* tetragonal MgZrGa₆ (P4/mmm): optB86b-vdW enthalpy of formation -0.27 eV per atom
* monoclinic K₂Li₂PtO₄ (C2/m): MACE-MPA-0 (machine-learned potential) minimum optical phonon frequency ω_min at the Γ point (imaginary modes negative) 70.16 cm⁻¹
* monoclinic CsMgAuSeS (C2/m): TASK (remark: doubtful) directionally averaged hole effective mass (harmonic mean) 0.608 m0
* monoclinic Mg₂CdS₃ (Cc): hybrid DFT (HSE06) Cd–neighbour distance averaged over the 4 closest atoms 2.546 Å, Mg–neighbour distance averaged over the 4 closest atoms 2.452 Å
* AlInN2 (P-4m2), +2% uniaxial strain along [100]: SOGGA11 calculated minimum direct energy gap 1.227 eV; vs observed: Al0.5In0.5N (alloy, wurtzite, P63mc): optical gap 2.56 eV (film, sputtered on sapphire, degenerate n-type 10^20-10^21 cm-3, Burstein-Moss shifted)
* tetragonal CuPdAs (P4/nmm), lattice parameters set to RhPdAs values: SOGGA11 density of states N(E) averaged over approximately EF ± 0.2 eV 0.546 states/eV per atom
* trigonal ReSeTe (P3m1), lattice parameters set to CrSeTe values: r2SCAN+rVV10 density of states N(E) averaged over approximately EF ± 0.2 eV 0.622 states/eV per atom, ⟨vF⟩ 3.924 10⁵ m/s, spin polarisation in the vicinity of the Fermi level 31.18 %, highest spin magnetic moment among all atomic sites 1.242 μB
* Sc2As2STe5 (R3m): DFT-LDA directionally averaged hole effective mass (harmonic mean) 0.285 m0
* hexagonal iron monosilicide (FeSi) (P6/mmm): TM net magnetization 0.63 μB/atom; vs observed: FeSi (phase not stated): saturation moment per atom 0.1 μB (5 K, disordered alloy, per Fe atom, magnetisation measurements)
* tetragonal Au₄Ag (I4/mmm): TM density of states N(E) averaged over approximately EF ± 0.2 eV 0.302 states/eV per atom
* KNaPb2Br6 (R3), +2.4% uniaxial strain along [1-100], other dimensions held: PET-OMat-S+D3(BJ) (machine-learned potential) ΔE vs. the undeformed cell 1.759 meV atom⁻¹, uniaxial stress (tension positive) 0.656 GPa
* monoclinic HfCuAl₂ (C2/m): hybrid DFT (HSE06) calculated energy gap 0.00 eV